Computed values

Si (silicon) (Fd-3m, cubic), (110) cleavage with Ge replacing Si atoms at the fracture plane, Γ_Ge = 1.19 nm⁻² (1 per 4 primitive 2D cells), cell charge q = 0, cleaved between atomic planes spaced by 1.92 Å
functional: r2SCAN
remark: on a k-mesh that may miss the band edges
computed Eg with the two halves rigidly pulled apart by 2.2 Å: 0.00 eV